First-principles data

Formula  Space group  System  Theory  Remark  Result
Ta2NbWAg2  Cmmm, orthorhombic  -  HSE12s  -  density of electronic states g(E) within roughly 0.2 eV on either side of the Fermi level 0.528 states/eV per atom
Ag5Pd  P-62m  on the lattice of Ag5In  WC  -  density of electronic states g(E) within roughly 0.2 eV on either side of the Fermi level 0.301 states/eV per atom
CaAu2AgZn2  P-3m1  -3% biaxial strain in the (0001) plane, other dimensions held  r2SCAN  -  density of electronic states g(E) within roughly 0.2 eV on either side of the Fermi level 0.346 states/eV per atom; strain energy 27.70 meV atom⁻¹; average in-plane normal stress (+ tensile, − compressive) -8.440 GPa
tetragonal Ti$_4$Cu$_3$Hg  No. 139  -  HSE06  -  density of electronic states g(E) within roughly 0.2 eV on either side of the Fermi level 0.924 states/eV per atom
PdNi2Ga  P4/mmm  on the lattice of PdNi2Al  HSE06  -  density of electronic states g(E) within roughly 0.2 eV on either side of the Fermi level 0.238 states/eV per atom; near-E$_F$ spin polarization 4.66 %; maximum spin magnetic moment on a single atom 0.767 μ_B
cubic YPt$_4$Ag  No. 216  -  WC  -  density of electronic states g(E) within roughly 0.2 eV on either side of the Fermi level 0.739 states/eV per atom
tetragonal Re$_2$CoZn  No. 99  -  PBEsol+SOC  -  density of electronic states g(E) within roughly 0.2 eV on either side of the Fermi level 0.788 states/eV per atom; maximum spin magnetic moment on a single atom 0.856 μ_B; largest orbital moment magnitude on any atom 0.078 μ_B
hexagonal BaGaSi  No. 187  -  r2SCAN  -  density of electronic states g(E) within roughly 0.2 eV on either side of the Fermi level 0.417 states/eV per atom; average v$_F$ 5.118 10⁵ m/s; direction-averaged ω$_p$ 3.488 eV; Drude plasma frequency for light polarized in the basal plane 3.964 eV; free-carrier plasma energy in the c direction 2.252 eV; direction-averaged resistivity scaling figure of merit (ρ$_{0λ}$) 22.95 10⁻¹⁶ Ω m²
Sc2PdAg  Fm-3m  -  r2SCAN  -  density of electronic states g(E) within roughly 0.2 eV on either side of the Fermi level 0.711 states/eV per atom; average v$_F$ 5.341 10⁵ m/s
trigonal ordered PtSe$_{1.5}$Te$_{0.5}$  No. 156  [1-100] axis strained uniaxially by -2%  rVV10  -  density of electronic states g(E) within roughly 0.2 eV on either side of the Fermi level 0.315 states/eV per atom; strain energy 2.944 meV atom⁻¹; σ (uniaxial, tension positive) -2.037 GPa
orthorhombic NbW$_3$  No. 71  at 6 GPa  PBEsol  -  density of electronic states g(E) within roughly 0.2 eV on either side of the Fermi level 0.387 states/eV per atom; average v$_F$ 7.986 10⁵ m/s
tetragonal HfZrRuZn  No. 139  at the lattice parameters of HfNbRuZn  PBEsol  -  density of electronic states g(E) within roughly 0.2 eV on either side of the Fermi level 0.383 states/eV per atom
CdZrZnSn  Pmmm  -  BLYP  -  density of electronic states g(E) within roughly 0.2 eV on either side of the Fermi level 0.376 states/eV per atom; average v$_F$ 6.342 10⁵ m/s
Ta2MnVPt4  Cmmm, orthorhombic  -  LDA  -  density of electronic states g(E) within roughly 0.2 eV on either side of the Fermi level 0.718 states/eV per atom; near-E$_F$ spin polarization 7.73 %; maximum spin magnetic moment on a single atom 2.547 μ_B
Hf3Bi  Pm-3n  on the lattice of Nb3Bi  SCAN+rVV10  -  density of electronic states g(E) within roughly 0.2 eV on either side of the Fermi level 1.010 states/eV per atom
tetragonal Ti$_5$Co  No. 123  -  r2SCAN  -  density of electronic states g(E) within roughly 0.2 eV on either side of the Fermi level 1.121 states/eV per atom; near-E$_F$ spin polarization 0.82 %; maximum spin magnetic moment on a single atom 1.211 μ_B
Hf2RhAu3  P4mm  +1% uniaxial strain along [110]  HISS  -  density of electronic states g(E) within roughly 0.2 eV on either side of the Fermi level 0.323 states/eV per atom; strain energy 1.535 meV atom⁻¹; σ (uniaxial, tension positive) 2.732 GPa
TaNbRu4Co2  I4/mmm  -  r2SCAN  -  density of electronic states g(E) within roughly 0.2 eV on either side of the Fermi level 1.036 states/eV per atom
FeCu2In4  I4/mmm  -  PBEsol+SOC  not the ground state  density of electronic states g(E) within roughly 0.2 eV on either side of the Fermi level 0.625 states/eV per atom; maximum spin magnetic moment on a single atom 1.720 μ_B; largest orbital moment magnitude on any atom 0.143 μ_B
monoclinic CsRbAuF$_6$  No. 8  biaxially strained by +1% in the (010) plane  HSE06  doubtful: the average over energy may be far from the value at the Fermi level itself, and can even change the other way  density of electronic states g(E) within roughly 0.2 eV on either side of the Fermi level 0.578 states/eV per atom
tetragonal V$_2$Sn  No. 139  biaxially strained by +1% in the (100) plane  PBEsol  -  density of electronic states g(E) within roughly 0.2 eV on either side of the Fermi level 0.662 states/eV per atom; average v$_F$ 3.298 10⁵ m/s; strain energy 2.290 meV atom⁻¹; average in-plane normal stress (+ tensile, − compressive) 2.424 GPa
trigonal BaLaZn$_2$Sn$_2$  No. 164  -  r2SCAN  -  density of electronic states g(E) within roughly 0.2 eV on either side of the Fermi level 0.425 states/eV per atom; direction-averaged ω$_p$ 2.213 eV; Drude plasma frequency for light polarized in the basal plane 2.698 eV; direction-averaged resistivity scaling figure of merit (ρ$_{0λ}$) 34.58 10⁻¹⁶ Ω m²; basal-plane ρλ 23.30 10⁻¹⁶ Ω m²
tetragonal Pb$_4$CGe$_3$  No. 115  -  r2SCAN  -  density of electronic states g(E) within roughly 0.2 eV on either side of the Fermi level 0.234 states/eV per atom
cubic SrMg$_4$Sc  No. 216  under uniaxial strain of +2.4% in the [110] direction, other dimensions fixed  AM05  -  density of electronic states g(E) within roughly 0.2 eV on either side of the Fermi level 0.909 states/eV per atom; strain energy 2.967 meV atom⁻¹; σ (uniaxial, tension positive) 1.477 GPa